First-principles data

compound & space group & system & theory & result \\
\hline
Ru3NiGeSi3 & Pm & - & optB88-vdW & N(E) within ~0.2 eV of EF 0.435 states/eV per atom \\
GeSb2SeTe3 & Imm2 & at 1 GPa & PET-OMat-S (machine-learned potential) & mean atomic volume 31.1 Å3/atom \\